Computed values

| crystal | symmetry | case | functional | remark | result |
|---|---|---|---|---|---|
| gaseous AlH2(NH3) | - | name: amminedihydridoaluminium | ωB97M-V//ωB97X-D3(BJ) | - | change in the cation's energy on relaxing from the neutral's geometry -0.92 eV |
| a-Al2O3 with an OH site density of 7.2 sites/nm² | - | reaction PCl3 → PCl2* + Cl*, 1.11 nm² cell, gas at 10 Pa | transition-state theory on rev-vdW-DF2//r2SCAN+rVV10 | this method missed its lab check on sticking probabilities; a lower path may exist; includes a surface proton's move; one patch of a glass that a learned potential made; the slab has a lower form; with estimated vibrations | log10 of the rate constant of the reaction from the adsorbed state in s⁻¹ (250 °C) 2.7 |
| wurtzite Al0.75Sc0.25N with substitutional Be on 12.5% of cations, charge-compensated by N vacancies on 4.17% of the N sublattice | - | stress-free, one quasi-random Al30Sc12Be6N46 cell, single domain | HSE06 hybrid DFT | not checked against measurements | piezoelectric constant e31 -1.17 C/m²; piezoelectric constant e15 -0.19 C/m²; piezoelectric constant e31,f of a clamped film -1.00 C/m² |
| polar orthorhombic (Pca21) ZrO2 with Ba on 6.25% of the cation sites and W on 6.25% of the cation sites | - | stress-free, one quasi-random Zr28Ba2W2O64 cell, single domain, axis 1 the long one and 3 along the polarization as counted from fluorite | DFT (PBEsol) | not checked against measurements; uncertain, as one strain is very soft | piezoelectric constant d31 -10.7 pm/V; piezoelectric constant d32 -0.3 pm/V; piezoelectric constant d15 -6.2 pm/V; piezoelectric constant d24 17.8 pm/V |
| amorphous In-Ga-Zn-O (In:Ga:Zn = 3:1:2) | - | O atom (bonded to 2 In, 1 Ga and 1 Zn; 2.88 Å from the defect) at interstitial H (charge +1; as a hydroxyl; nearest metals Ga at 2.7 Å, In at 2.8 Å, In at 2.8 Å, In at 2.8 Å and Zn at 2.9 Å) | LAK on r2SCAN geometries | such values missed their lab check; a learned potential made the glass; includes a lasting rearrangement of the glass; the sign means little, as η is near 1 | quadrupole coupling C_Q of ¹⁷O -3.56 MHz |
| Mo | Im-3m | free-standing 2.9 nm thick (110) film, 13 atomic layers, with 7.1 H atoms/nm² adsorbed in an ordered layer on the top face | r2SCAN meta-GGA | this method missed its lab check on elements' work functions | work function (mean of the top and bottom faces) 4.56 eV |
| a-InGaZnO4 at a low density of 5.24 g/cm³ | - | O atom (of a hydroxyl; neighbours Ga at 1.87 Å (which has 4 O), Zn at 2.01 Å (5 O); H at 0.968 Å; 0.97 Å from the defect) at interstitial H (charge -1; as a hydroxyl; nearest metals Ga at 2.4 Å, Zn at 2.5 Å, Ga at 2.6 Å, Zn at 2.6 Å and Zn at 3.0 Å) | LAK on r2SCAN geometries | such values missed their lab check; a learned potential made the glass; metals trap two of the electrons, and in HSE06 such forms are almost never as stable as charge +1; includes a lasting rearrangement of the glass | quadrupole coupling C_Q of ¹⁷O -7.00 MHz; field-gradient asymmetry η 0.62 |
| amorphous In-Ga-Zn-O (In:Ga:Zn = 1:3:2) | - | O atom (bonded to 2 In, 1 Ga and 1 Zn; 3.13 Å from the defect) at an O vacancy (charge +2; the missing O was bonded to 2 In and 1 Zn; nearest metals In at 2.2 Å, In at 2.5 Å, Zn at 2.7 Å, Ga at 3.4 Å and Ga at 3.5 Å) | HSE06 on r2SCAN geometries | such values missed their lab check; a learned potential made the glass; includes a lasting rearrangement of the glass | quadrupole coupling C_Q of ¹⁷O -3.64 MHz |
| Si0.5Ge0.5(100)-(2×1), with one H on each dimer atom | - | C atom (in C5H9O2; bonded to H and 2 C) of reacted acetylacetone (enol) (turned into C5H9O2 (with H from the slab, on Si)), coverage 0.82 per nm² | r2SCAN ΔSCF on r2SCAN+rVV10 geometries | one random arrangement of the alloy; other products may be lower | core-level C 1s binding energy (from the vacuum level of the adsorbate-free surface, calibrated to one measured line) 288.34 eV |
| single Cu adatom on a pseudomorphic Ru monolayer on Cu(111) | - | - | DFT (PBEsol) | the same calculation in r2SCAN+rVV10 missed its lab check on metal adatoms; the added element's arrangement is assumed; one such structure, met by chance | adsorption energy from the free atom, once it has entered or rearranged the surface -4.529 eV |
| beta-Si3N4 | P63/m | vacancy of N, on the N site with 3 Si neighbours at a mean 1.74 Å, net spin 1 μB at charge 0 and 0 μB at charge -1, in a metastable form at charge 0 | r2SCAN meta-GGA | this method missed its lab check | transition level above valence band (0/-1) 2.44 eV; transition level below conduction band (0/-1) 2.55 eV |
| 3C-carborundum | F-43m | B incorporated on the C sublattice (B_C), charge -1, no free-carrier scattering, 1e20 defects/cm³ | PBEsol (partly with r2SCAN force constants) + T-matrix and Boltzmann transport | the same calculation in r2SCAN missed its lab check on dopants that give free carriers; the defect's scattering is probably a little low; the change in the bonds probably reaches beyond the atoms calculated | lattice thermal conductivity at 200 K 762 W/(m K); lattice thermal conductivity at 400 K 293 W/(m K); lattice thermal conductivity at 600 K 181 W/(m K) |
| tetragonal Al3Hf | I4/mmm | random substitution of aluminum by hafnium, D022 structure, 6.2 per 100 lattice sites, or 8% of the Al sites | DFT (PBEsol) | - | root-mean-square displacement of the atoms from their lattice sites 0.07 Å; largest principal strain against the perfect crystal at equal volume (in any cell, uncertain by up to 2 points) 1.3 % |
| protolytic equilibrium [NbOF2(OH)(H2O)2] ⇌ [NbOF2(OH)2(H2O)]⁻ + H⁺ in aqueous medium | - | - | PBE0-D3(BJ)/SMD//B3LYP-D4 with no outer waters and a literature proton hydration energy | the same calculation in ωB97M-V/SMD missed its lab check; the method's mean absolute error on like measurements is 4.1 log units | pKa at 25 °C 5.2 |
| gaseous GeMe2Cl⁺ | - | singlet, cation of: chlorodimethylgermanium | ωB97X-D3(BJ) | - | Ge-C distance (center to ligand) 1.905 Å; Ge-Cl distance 2.069 Å; C-Ge-C angle 130 degrees; C-Ge-Cl angle 115 degrees |
| polar orthorhombic (Pca21) Hf0.5Zr0.5O2 with S on 6.25% of the anion sites | - | stress-free, one quasi-random Hf16Zr16O60S4 cell | r2SCAN+rVV10 | - | mean Bader charge of Hf 2.70 e; mean Bader charge of Zr 2.65 e; mean Bader charge of O -1.35 e; mean Bader charge of S -1.15 e |
| amorphous In-Ga-Zn-O (In:Ga:Zn = 10:1:1) | - | O atom (bonded to 4 In at 2.16 to 2.27 Å), defect-free, quenched sample 3 | HSE06 on r2SCAN geometries | such values missed their lab check; a learned potential made the glass | quadrupole coupling C_Q of ¹⁷O -2.23 MHz |
| cubic nickel monoaluminide (NiAl) | Pm-3m | freestanding 1.07-nm-thick (111)-oriented thin film, 13 atomic layers, both faces Al-terminated, with 7.1 O atoms/nm² adsorbed in an ordered layer on the top face, 300 K, current along [10-1] | RPBE on rescaled r2SCAN geometries | not checked against measurements | ballistic conductance per width 7.49 G₀/nm; ballistic conductance per cross-sectional area 0.530 ×10¹⁵ S/m²; ratio to the bulk's ballistic conductance per area 0.532; ratio to the bulk's conductivity (at the same constant relaxation time) 0.506; ratio to the clean film's ballistic conductance (along the same crystal direction) 0.757 |
| initially clean Al(111) after adsorption of 21.8 F atoms per nm² | - | reaction HF(g) → F(surface) + 1/2 H2(g), 0.83 nm² cell | RPBE//r2SCAN+rVV10 | r2SCAN+rVV10 missed its lab check; a rebuilt layer, which a real surface needn't reach | mean reaction energy (from zero up to this coverage) -1.49 eV |
| AlMe2Cl adsorbed on Co(0001), with a full layer of H in fcc hollows | - | coverage 1.19 per nm², intact | vdW-DF2 | not checked against measurements | adsorption energy (against half a free [AlMe2Cl]2 molecule) 0.06 eV |
| the reaction RuF* → Ru* + F* on Ru(0001) precovered with 5.9 I per nm² | - | 1.02 nm² cell | rev-vdW-DF2 | the barrier may be too high, as the path starts above the reactants' lowest state | Ru-F distance in the transition state (breaking bond) 2.67 Å; magnitude of the transition state's imaginary frequency (rigid slab) 97 cm-1; net Bader charge on the adsorbate in the transition state -0.48 e; zero-point correction to the forward barrier -0.02 eV |
| F-terminated m-HfO2(-111) (18.3 F nm⁻²) | - | surface O atom (bonded to 3 Hf; 3.2 Å below the adsorbate-free surface's top heavy atom) beside intact adsorbed SiMe2(NMe2)2, coverage 0.76 per nm² | r2SCAN ΔSCF on r2SCAN+rVV10 geometries | its lab check passed, but had no case like this; the surface is metastable, as it has a lower form; a bond of the surface opens | core-level O 1s binding energy (from the vacuum level of the adsorbate-free surface, calibrated to one measured line) 537.46 eV; core-level O 1s binding-energy shift (relative to the substrate's own line) -0.37 eV; initial-state part of the O 1s shift (relative to the substrate's own line) -0.36 eV; final-state (screening) part of the O 1s shift (relative to the substrate's own line) -0.01 eV |
| CoSi2 | Fm-3m | free-standing 0.71 nm thick (100) film, 5 atomic layers, both faces Si-terminated, with 7.1 Cl atoms/nm² adsorbed in an ordered layer on the top face | PBEsol on rescaled r2SCAN geometries | - | density of states at the Fermi level (per atom of the conductor) 0.413 states/(eV atom) |
| N/Ti-terminated TiN(100) with adsorbed CH2CHCHCH | - | - | rev-vdW-DF2 | - | net Bader charge on the adsorbate -0.62 e; work function change on adsorption (one adsorbate per 1.07 nm²) 0.31 eV; highest harmonic wavenumber of the adsorbate 3132 cm-1 |
| Si (Fd-3m) with N on 3.12% of the Si sites (1.5×10²¹ cm⁻³) | - | periodic array of neutral dopants, at the undoped r2SCAN lattice, site symmetry 3m, no spin-orbit coupling | HSE06 on r2SCAN geometries | not checked against measurements; another form is close in energy, and other methods may prefer it | magnetic moment per dopant 1 μB; magnetic moment on N 0.06 μB; magnetic moment on N's neighbors 0.23 μB |
| β-phase ZrF4(100) | - | reaction Zr(C2H5)2* + F* + C2H6(g) → Zr(C2H5)3* + HF(g) at a top Zr atom (originally bonded to 6 F), 1.54 nm² cell | RPBE//r2SCAN+rVV10 | not checked against measurements | reaction energy of the ligand's uptake 2.99 eV |
| isolated Co atom on substrate-free single-layer h-BN with a 21.8° misorientation tilt boundary of pentagons and heptagons having homonuclear N-N bonds | - | - | rev-vdW-DF2 on r2SCAN+rVV10 geometries | the same calculation in r2SCAN+rVV10 missed its lab check | binding energy (at its deepest site, against the free atom, positive if bound) 1.87 eV; energy relative to an adatom on the pristine sheet (at its deepest site) -1.31 eV |
| amorphous indium zinc oxide (1:3 In:Zn) with one O replaced by F | - | at an O site originally bonded to Zn at 1.96 Å, Zn at 1.96 Å, Zn at 1.99 Å, In at 2.18 Å | HSE06 (relaxed in HSE06) | a learned potential made the glass; not checked against measurements; one site in one model; may include the glass's own relaxation | transition level below conduction band (+1/-1) -1.53 eV |
| indium gallium oxide (amorphous, 3 In per 1 Ga) | - | Ga atom (bonded to 5 O; 3.42 Å from the defect) at interstitial H (charge -1; as H on metal; nearest metals Ga at 1.5 Å, In at 2.3 Å, In at 2.5 Å, In at 3.3 Å and Ga at 3.4 Å) | r2SCAN meta-GGA | not checked against measurements; a learned potential made the glass; usually not the lowest form at this charge; includes a lasting rearrangement of the glass; without the cell's charged background, about 0.2 eV higher per unit of positive charge; with the core hole its sign may differ | initial-state Ga 1s binding-energy shift (relative to its element's mean in the defect-free film) 0.00 eV; initial-state Ga 1s binding-energy shift (relative to the same atom without the defect) 0.02 eV |
| clean Au(111) single-crystal surface | - | ordered monolayer of the thiol C4H10S (R-SH → RS* + ½ H2, R = butyl), 3.92 molecules per nm², 2 per cell | r2SCAN+rVV10 on rev-vdW-DF2 geometries | not checked against measurements; without the metal adatoms that real thiolates bind; without the herringbone reconstruction | reaction energy per molecule (from the uncoated surface and the gas, negative if favourable) -0.90 eV |
| La-substituted wurtzite Ga0.75Sc0.25N (4.17% cation-site substitution) | - | stress-free, one quasi-random Ga34Sc12La2N48 cell, single domain | r2SCAN+rVV10 | not checked against measurements | elastic constant C11 277 GPa; elastic constant C12 139 GPa; elastic constant C13 118 GPa; elastic constant C33 250 GPa; elastic constant C44 73 GPa |
| the aqueous cleavage of the Si-H bond of Si(SiH3)(PH2)(OH)-H (a cluster model of silicon with phosphorus) by HF | - | 3 further explicit waters, etchant at 1 mol/L, associative path | DLPNO-CCSD(T)/CBS//B3LYP-D4 plus ωB97M-V/SMD solvation | this method missed its lab check; in ωB97M-V/SMD it lies below a neighboring minimum, so is no barrier from that side | Gibbs energy of the first transition state relative to the separated reactants (Si-F forms and 2 H transfers, 25 °C) 66.3 kJ/mol |